Within LAK on r2SCAN geometries, an O atom (neighbours In at 2.14 Å (which has 6 O), In at 2.19 Å (6 O), In at 2.21 Å (6 O), In at 2.24 Å (4 O); 2.81 Å from the defect) at an O vacancy with one H 2.5 Å away (charge 0; as H on metal; the missing O was bonded to 3 In and 1 Zn; the metals nearest to the vacant site are In at 2.0 Å, In at 2.4 Å, In at 2.5 Å, In at 2.5 Å and Zn at 3.7 Å) in amorphous InZnO_x (In/Zn = 5/1) (remark: not checked against measurements; a learned potential made the glass; it may ionize in a larger cell; this form is never the stable one in HSE06) is found to have a ¹⁷O a_iso of -66.0 MHz, a principal ¹⁷O hyperfine coupling constant of smallest magnitude of -55.8 MHz, a ¹⁷O hyperfine principal value (intermediate in magnitude) of -56.0 MHz and an oxygen-17 principal hyperfine parameter A of largest magnitude of -86.4 MHz.
Within r2SCAN, an O atom (neighbours Ga at 1.84 Å (which has 3 O), Ga at 1.87 Å (5 O), In at 2.18 Å (5 O); 3.15 Å from the defect) at an O vacancy holding one H (charge 0; as H on metal; the missing O was bonded to 1 In and 2 Ga; nearest metals Ga at 1.8 Å, In at 2.1 Å, Ga at 2.8 Å, In at 3.5 Å and Ga at 3.7 Å) in amorphous In-Ga oxide (In:Ga = 1:1) (remark: not checked against measurements; a learned potential made the glass; it may ionize in a larger cell; this form is never the stable one in HSE06) is found to have a ¹⁷O a_iso of -56.5 MHz, a principal ¹⁷O hyperfine coupling constant of smallest magnitude of -45.0 MHz, a ¹⁷O hyperfine principal value (intermediate in magnitude) of -46.0 MHz and an oxygen-17 principal hyperfine parameter A of largest magnitude of -78.5 MHz.
An O atom (neighbours Zn at 1.93 Å (which has 3 O), Zn at 2.04 Å (4 O), Zn at 2.06 Å (5 O), In at 2.09 Å (5 O); 2.81 Å from the defect) at an O vacancy with one H 2.3 Å away (charge 0; as H on metal; the missing O was bonded to 1 In and 3 Zn; the metals nearest to the vacant site are Zn at 1.7 Å, Zn at 1.8 Å, Zn at 1.8 Å, In at 2.3 Å and Ga at 3.6 Å) in amorphous oxide with a metal composition of In:Ga:Zn = 1:1:4 was studied in HSE06 on r2SCAN geometries (remark: not checked against measurements; a learned potential made the glass; it may ionize in a larger cell; this form is never the stable one in HSE06), where its ¹⁷O a_iso equals -41.0 MHz, its principal ¹⁷O hyperfine coupling constant of smallest magnitude equals -30.2 MHz, its ¹⁷O hyperfine principal value (intermediate in magnitude) equals -30.4 MHz and its oxygen-17 principal hyperfine parameter A of largest magnitude equals -62.5 MHz.
An O atom (neighbours Ga at 1.82 Å (which has 5 O), Zn at 1.90 Å (4 O), In at 2.12 Å (6 O); 4.23 Å from the defect) at an O vacancy holding one H (charge 0; as H on metal; the missing O was bonded to 3 Ga and 1 Zn; nearest metals Ga at 1.7 Å, Ga at 1.9 Å, Ga at 2.5 Å, Zn at 2.7 Å and Ga at 3.6 Å) in amorphous oxide with a metal composition of In:Ga:Zn = 1:4:1 was studied in HSE06 on r2SCAN geometries (remark: not checked against measurements; a learned potential made the glass; it may ionize in a larger cell; this form is never the stable one in HSE06), where its ¹⁷O a_iso equals -84.0 MHz, its principal ¹⁷O hyperfine coupling constant of smallest magnitude equals -74.0 MHz, its ¹⁷O hyperfine principal value (intermediate in magnitude) equals -74.0 MHz and its oxygen-17 principal hyperfine parameter A of largest magnitude equals -104 MHz.